Simulation summary

Task: estimate the HISS result for a gallium dangling bond bonded to three N with Zn substituted for the gallium atom, near the interface of Si3N4 on the polar faces of Al0.25Ga0.75N (site in Al0.25Ga0.75N, distance to interface 1 = 0.6 Å, Al0.25Ga0.75N(0001) metal face next to Si3N4) (remark: one site in one model; a hybrid's energy for a metal is a doubtful reference; not checked against measurements).
Answer: passivation reaction energy (negative if exothermic) exchanging atoms with hcp Zn and α-Ga (Fermi level at mid-gap of Al0.25Ga0.75N) 0.46 eV